Calculated properties

PtSe2/Ga2Se3 heterobilayer with polar α-In2Se3-type Ga2Se3, 1×1/1×1 stacking, polar layer strained to match, polarization pointing toward PtSe2 on its tetrahedral side
functional: HSE06-D3(BJ) on r²SCAN+rVV10 geometries
remark: not checked against measurements
electrostatic potential difference (top vacuum minus bottom vacuum): 1.210 V

monolayer WS2 on a polar monolayer of α-In2Se3-type Ga2S3, 2×2 on √3×√3 cells, rotated by 30°, the polar layer strained to fit, the polar layer's dipole towards WS2, which lies on its fourfold side
functional: HSE06-D3(BJ) on r²SCAN+rVV10 geometries
remark: not checked against measurements
electrostatic potential difference (top vacuum minus bottom vacuum): 1.564 V

GaSe-type GaTe monolayer on a polar α-In2Se3 monolayer, 1×1 on 1×1 cells, the polar layer strained to fit, the polar layer's dipole towards GaSe-type GaTe, which lies on its fourfold side
functional: HSE06-D3(BJ) on r²SCAN+rVV10 geometries
remark: not checked against measurements
electrostatic potential difference (top vacuum minus bottom vacuum): 1.436 V

monolayer PtS2 on a polar monolayer of CuInP2S6, √3×√3 on 1×1 cells, rotated by 30°, the polar layer strained to fit, the polar layer's dipole away from PtS2, which lies on its side without the Cu
functional: HSE06-D3(BJ) on r²SCAN+rVV10 geometries
remark: not checked against measurements
electrostatic potential difference (top vacuum minus bottom vacuum): -0.626 V

InSe monolayer on a polar single-layer α-In2Se3 substrate, 1×1/1×1 stacking, polar layer strained to match, polarization pointing toward InSe on its tetrahedral side
functional: HSE06-D3(BJ) on r²SCAN+rVV10 geometries
remark: not checked against measurements
electrostatic potential difference (top vacuum minus bottom vacuum): 1.404 V

ML MoS2 atop polar ML CuInP2S6, 2x2 on 1x1, misfit strain in the polar layer, its P away from MoS2, Cu-free side at the interface
functional: HSE06-D3(BJ) on r²SCAN+rVV10 geometries
remark: not checked against measurements
electrostatic potential difference (top vacuum minus bottom vacuum): -0.516 V

monolayer WS2 on a polar monolayer of CuBiP2S6, 2×2 on 1×1 cells, the polar layer strained to fit, the polar layer's dipole away from WS2, which lies on its side without the Cu
functional: HSE06-D3(BJ) on r²SCAN+rVV10 geometries
remark: not checked against measurements
electrostatic potential difference (top vacuum minus bottom vacuum): -0.291 V

GaS monolayer on a polar single-layer α-In2Se3 substrate, (2×2)/(√3×√3)R30° supercell, polar layer strained to match, polarization pointing toward GaS on its tetrahedral side
functional: HSE06-D3(BJ) on r²SCAN+rVV10 geometries
remark: not checked against measurements
electrostatic potential difference (top vacuum minus bottom vacuum): 1.382 V

monolayer BN on a polar monolayer of α-In2Se3-type Al2Se3, √7×√7 on √3×√3 cells, rotated by 11°, the polar layer strained to fit, the polar layer's dipole towards BN, which lies on its fourfold side
functional: HSE06-D3(BJ) on r²SCAN+rVV10 geometries
remark: not checked against measurements
electrostatic potential difference (top vacuum minus bottom vacuum): 2.012 V